DFT results

Cd3Zn3O2Te4 (space group Cm)
functional: r2SCAN+D3(BJ)
electronic DOS in a window of about ±0.4 eV centered on the Fermi energy: 0.153 states/eV per atom

LuTeF (space group R-3m)
functional: r2SCAN
formation energy from the elements: -2.72 eV/atom

Sc6Pd4AlIn (space group I4/mmm)
functional: PET-OMat-S (machine-learned potential)
frequency of the lowest Γ-point optical mode (negative values denote imaginary frequencies): 51.53 cm^-1

AlGa5P3N3 (space group P3m1)
functional: r2SCAN
density: 4.527 g/cm3
mean NN distance: 2.086 Å
lattice parameter a: 3.523 Å
c: 17.42 Å
average distance from the N site to its 4 nearest neighbors: 2.068 Å

Mn4BC (space group I422)
functional: PBEsol
remark: without LO-TO splitting
highest optical phonon frequency at Γ: 643 cm^-1

SnV2 (space group I4/mmm), at a pressure of 9 GPa
functional: HSE06
frequency of the lowest Γ-point optical mode (negative values denote imaginary frequencies): 200.0 cm^-1

hcp Ni
functional: HISS
magnetic moment: 0.97 Bohr magnetons per atom
observed: Ni (Fm-3m): saturation moment per atom = 0.606 μB (extrapolated to 0 K)

Be2Zn3S3Se2 (space group R3m)
functional: r2SCAN
frequency of the lowest Γ-point optical mode (negative values denote imaginary frequencies): 48.90 cm^-1
mean κ_lat (T = 300 K): 16.75 W/(m K)
phonon thermal conductivity κ_ph in the plane normal to c at room temperature: 19.46 W/(m K)
directionally averaged lattice thermal conductivity at room temperature without isotope scattering: 17.96 W/(m K)

NbTlNa2O4 (space group I-42m), under biaxial strain of -3% in the (001) plane
functional: r2SCAN+D3(BJ)
frequency of the lowest Γ-point optical mode (negative values denote imaginary frequencies): 39.29 cm^-1
mean clamped-ion dielectric constant: 3.673
n_∞ (orientational average): 1.916
n_e − n_o: -0.076

Y2LaGaN (space group P4/mmm)
functional: PBEsol
bulk elastic modulus: 86 GPa

YSc2Al3N6 (space group P-3m1)
functional: PBEsol
remark: without LO-TO splitting
highest optical phonon frequency at Γ: 706 cm^-1

AlB2N3 (space group P3m1)
functional: PBEsol on HSE06 bands + SOC
directionally averaged electron mobility at room temperature: 350.9 cm²/Vs
electron mobility (⊥ c, 300 K): 294.4 cm²/Vs
electron mobility along the c axis at room temperature: 463.9 cm²/Vs
orientation-averaged mobility of holes at room temperature: 40.89 cm²/Vs
hole drift mobility μ_p (⊥ c, T = 300 K): 56.70 cm²/Vs
hole mobility μ_h along [001] at room temperature: 9.291 cm²/Vs